DFT results

Compound; Case; Method; Remark; Result
TiN(111), with a full layer of NH in the places of the next N; "surface N atom (bonded to H and 3 Ti, and to Al of the adsorbate; 0.2 Å above the adsorbate-free surface's top heavy atom) beside the adsorbed product of the step N-H* + AlCl3 → N-AlCl2* + HCl, coverage 1.08 per nm²"; r2SCAN+rVV10; "an idealized termination; the product may have lower forms"; "bond length N-H 1.02 Å; shortest bond length N-Ti 2.12 Å; longest bond length N-Ti 2.33 Å; bond length N-Al (to the adsorbate) 1.94 Å"
bare Mo(110); N atom (bonded to H, and to 3 Mo of the surface) of intact adsorbed NH, coverage 0.89 per nm²; r2SCAN+rVV10; -; "bond length N-H 1.02 Å; shortest bond length N-Mo (to the surface) 2.08 Å; longest bond length N-Mo (to the surface) 2.12 Å; height above the adsorbate-free surface's top heavy atom 1.3 Å"